Q: What does r2SCAN+U shifted to the HSE06 gap give for FeP2O7 (space group P21)?
A: The calculated absorption onset relative to the band gap is 0.25 eV, the E_onset (direct absorption, α = 10/μm) is 0.92 eV, the 589 nm absorption coefficient due to k-conserving transitions is 5.5 per μm and the ideal solar cell efficiency η (thickness L = 0.5 μm, direct absorption) is 14.9 %.